First-principles data

| compound | case | theory | remark | relative energy ΔE referenced to 0.5 perovskite BaTiO3 and 0.5 perovskite PbTiO3 [meV per formula unit] |
|---|---|---|---|---|
| perovskite BaTiO3 with 4 Pb for Ba in 8 formula units | one quasi-random cell, stress-free | HSE06 on r2SCAN+rVV10 geometries | not checked against measurements | 22.4 |